Calculated properties

LDA gives a (100)-oriented surface of SnGe<sub>5</sub> (space group Cmc2<sub>1</sub>) (12.3 Å slab, dangling bonds saturated with H) a conduction band minimum below the vacuum level of 3.7 eV.
r2SCAN predicts that Cu substituting for Au in SrMgAu2Ge2 (space group C2/m) (1 in 8) has a density of electronic states g(E) within roughly 0.4 eV on either side of the Fermi level of 0.380 states/eV per atom.
r2SCAN gives Rb<sub>2</sub>Al<sub>2</sub>SeS<sub>3</sub> (space group Pm) an average volume per atom of 33 Å^3/atom.
PBEsol predicts that ordered Zr<sub>0.5</sub>Ti<sub>0.5</sub>Se<sub>2</sub> (space group P2/m) has a density of electronic states g(E) within roughly 0.4 eV on either side of the Fermi level of 0.281 states/eV per atom.
As measured, PbTe (Fm-3m) has a band gap of 0.31 eV (rock salt, 300 K). PBEsol+U predicts that rock-salt PbTe has a calculated maximum gap around the Fermi energy of 0.647 eV and a calculated energy gap between occupied and unoccupied states of 0.647 eV.
r2SCAN gives a (100)-oriented surface of Pb<sub>2</sub>HgF<sub>6</sub> (space group Immm) (8.2 Å thick layer) a surface energy per unit area of 0.3 J/m^2.
r2SCAN predicts that BaMnNiP2 (space group I-4m2) has a K<sub>0</sub> of 95 GPa.
r2SCAN gives a (001)-oriented film of ordered Ta<sub>0.8</sub>Nb<sub>0.2</sub>C (slab thickness of about 9 Å) (remark: doubtful) a density of electronic states g(E) within roughly 0.2 eV on either side of the Fermi level of 0.266 states/eV per atom.
MS1 gives In6TaVO8 (space group Pmm2) (remark: doubtful: it includes the strain energy of another functional's geometry) an E<sub>mix</sub> (ref. In<sub>3</sub>VO<sub>4</sub> and In<sub>3</sub>TaO<sub>4</sub>, both Imm2) of -1.190 meV per atom.
HSEsol+SOC predicts that a (001)-oriented surface of ZrWGe (space group Pnma) (12.4 Å thick layer) has a density of electronic states g(E) within roughly 0.2 eV on either side of the Fermi level of 0.411 states/eV per atom.
HSE06 predicts that a (010)-oriented film of SrNiF<sub>4</sub> (≈7-Å-thick layer with the outermost F substituted by Cl, indices in the ordered crystal's lattice basis) has a conduction band minimum below the vacuum level of 3.7 eV.
r2SCAN predicts that a lead dopant on a platinum site in Pt<sub>2</sub>B (space group P6<sub>3</sub>/mmc) (sublattice concentration 1/16) has a density of electronic states g(E) within roughly 0.4 eV on either side of the Fermi level of 0.380 states/eV per atom.
PBEsol+DMFT gives Co<sub>6</sub>BSi<sub>2</sub> (space group P-62m) a largest lasting magnetic moment of any d shell in the paramagnetic regime of 0.452 Bohr magnetons and a largest instantaneous d-electron local moment of 1.459 Bohr magnetons.
WC predicts that MgCdZn<sub>2</sub>Si<sub>2</sub>O<sub>8</sub> (space group Pm) (remark: doubtful: it includes the strain energy of another functional's geometry) has an E<sub>mix</sub> (ref. CdZnSiO<sub>4</sub> and MgZnSiO<sub>4</sub>, both P2/m) of 6.219 meV per atom.
BEEF-vdW predicts that a neutral H vacancy (4-fold site) in FrNaH2 (space group P4/nmm) (32-atom cell) has a total magnetization of the cell of 0.999 Bohr magnetons and a maximum atom-resolved spin moment of 0.014 Bohr magnetons.
GAM predicts that a titanium dopant on a tantalum site (site 3 of 3) in ordered Ta<sub>0.75</sub>Nb<sub>0.25</sub>Mo (space group P4/mmm) (sublattice concentration 1/12) has a density of electronic states g(E) within roughly 0.4 eV on either side of the Fermi level of 0.918 states/eV per atom.